Computed values

Crystal & Symmetry & Functional & Nearest neighbours (Cm–H) [Å] & Nearest neighbours (Cm–I) [Å] \\
\hline
CmH$_2$I & R-3m & r2SCAN+rVV10 & 2.27 & 3.16 \\